Computed values

r2SCAN meta-GGA predicts that ScRhBi in F4̄3m has an unscreened Drude plasma energy of 4.37 eV, a lowest plasmon frequency of 1.28 eV, an extent of the optically clear region above the plasmon energy of 0.00 eV, a solar absorptance α_s (opaque) of 54 %, a visible light transmission (VLT) through a 10 nm film of 30 % and a mean interband ε″ (800–2500 nm) of 5.0.

r2SCAN meta-GGA predicts that MnRh₂Ir₅ in I4/mmm has an elastic shear modulus of 182 GPa, a modulus of elasticity in tension of 455 GPa, a ν of 0.25, a mass density of 18.2 g/cm³, a hydrostatic bulk modulus of 305 GPa and a universal elastic anisotropy (A_U) of 0.29.